Computed values

r²SCAN+rVV10 predicts that Pb replacing Al in monoclinic Na3AlF6 (P2_1/c, no. 14) (1 in 4) has a substitution energy E_sub of 8.20 eV. DFT-LDA gives Cu substituting for Ni in MgTiNi2Sb2 (I-42d) (1 in 8) (remark: doubtful: it includes the strain energy of another functional's geometry) a substitution energy E_sub of 1.20 eV. r²SCAN+D4 gives Ga replacing Zn in cubic ZnO2 (1 in 16) (remark: doubtful: a missing or small moment may come from starting with too little spin, or none) a substitution energy E_sub of 1.16 eV. rVV10 gives Pd substituting for Rh (next to 8 Rh and 4 Ru) in Ru4Rh5 (I4/mmm) (1 in 15) (remark: doubtful: it includes the strain energy of another functional's geometry) a substitution energy E_sub of 0.20 eV. PET-MAD-S 1.6 (machine-learned potential) predicts that Cd substituting for Mg in MgRhGa (P31m) (1 in 9) has a substitution energy E_sub of 0.73 eV. r²SCAN+SOC predicts that Pt substituting for Ge in Cr3Ge (Pm-3n) (1 in 8) has a substitution energy E_sub of 0.49 eV. HSE06 hybrid DFT predicts that S replacing O (next to 1 Ca and 2 Sn) in monoclinic K2CaSnO4 (P2/m, no. 10) (1 in 16) (remark: doubtful: it includes the strain energy of another functional's geometry) has a substitution energy E_sub of 2.30 eV. HSE06 hybrid DFT predicts that Bi replacing Cu in 2H delafossite CuAlO2 (1 in 8) (remark: doubtful: it includes the strain energy of another functional's geometry) has a substitution energy E_sub of 2.04 eV.